Simulation summary

According to r²SCAN, TiNb$_2$O$_6$ [P321, no. 150] has a calculated density of 5.42 g cm⁻³, an energy relative to competing phases of 49 meV per atom, a cohesive energy of 6.77 eV per atom and a total DOS at the Fermi energy of 0.40 per eV per atom.
At the Boltzmann equation in PET-OMat, on a structure that the potential relaxed and DFT didn't level, mercury ferrite (HgFe$_2$O$_4$) [Fd-3m, no. 227] (temperature: 300, grain: 50) shows a mean relative phonon linewidth at room temperature (BTE, machine-learning potential) of 3.39 %, a coherence fraction κ$_C$/κ$_L$ at room temperature (MLIP, BTE) of 13.63 %, a relative weight of the four-phonon channel in the scattering of phonons that carry heat, from MLIP-based Boltzmann transport at room temperature of 8.5 % and a Λ at κ$_{cum}$/κ$_L$ = 0.5 (MLP-based phonon BTE, 300 K) of 5.8 nm.
At the r²SCAN level, Zr$_2$TiIr$_3$Bi$_3$ [I-4m2, no. 119] shows a net spin moment of 0.00 μ_B/atom.
According to r2SCAN+U, Co$_3$Mn$_5$O$_{16}$ [Cm, no. 8] (remark: without scattering by spins) has a lattice thermal conductivity along the a axis at room temperature from the Boltzmann transport equation with r2SCAN+U of 37.58 W/mK, a b-axis κ$_L$ at room temperature from the phonon BTE with r2SCAN+U of 39.76 W/mK, a phonon thermal conductivity in the c direction at room temperature from the BTE with r2SCAN+U force constants of 32.71 W/mK, a largest eigenvalue of κ$_{lat}$ (r2SCAN+U, phonon BTE, T = 300 K) of 39.76 W/mK and a κ$_l$,avg (300 K, isotopically pure, BTE, r²SCAN+U) of 36.72 W/mK.